Simulation summary

Q: What does GGA-PBE give for TiVZn₆ (P4/mmm, No. 123) (+1.5% uniaxial strain along [110])?
A: The average strain perpendicular to the loading direction is -0.432 %.

Q: What does r²SCAN give for anti-Ruddlesden-Popper Ba4Sb2O (I4/mmm) (-1.5% uniaxial strain along [110])?
A: The average strain perpendicular to the loading direction is 0.382 %.